Formula; Space group; System; Method; Remark; Result
AuPd₂NiSn₂; P3m1; -; r²SCAN; -; "lattice parameter a 4.473 Å; unit cell dimension c 5.734 Å; calculated density 11.79 g/cc; mean nearest-neighbor separation 2.669 Å"
TiTaFeNi; F4̄3m; -; r2SCAN+rVV10; doubtful; magnetic moment 0.0 μ_B/atom
Sc4RhCo2Cd; R-3m; -; GGA-PBEsol; -; "electronic DOS in a window of about ±0.2 eV centered on the Fermi energy 0.573 states/eV per atom; degree of spin polarisation around E_F 3.49 %; largest single-site spin moment (m_max) 0.276 μB"
Fe₂GaC; P6₃/mmc; -; GGA-PBEsol; not the ground state; "elastic modulus C13 163.6 GPa; elastic modulus C33 296.9 GPa; elastic modulus C44 72.90 GPa; largest single-site spin moment (m_max) 0.783 μB; polycrystalline Poisson's ratio ν (Hill average) 0.353; longitudinal acoustic velocity (polycrystalline average) 6.126 km/s"
Ca3Ag3As2Sb; P-62m; -; MS1; -; mean atomic volume 22 Å3/atom
C4F6; R-3m; at 3 GPa; HSE06+D3; -; mean atomic volume 12 Å3/atom
La₃FeO₆; Cmc2₁; -; PBE+U; -; mean atomic volume 16 Å3/atom
Ga₄Al₄P₅As₃; Pmm2; at 8 GPa; r²SCAN; -; "energy at which optical absorption first reaches 10 per micrometre 3.355 eV; 589 nm reflectivity 28.05 %; real refractive index (589 nm) 3.251; imaginary part of the refractive index at 589 nm 0.032; real refractive index (193 nm) 1.802"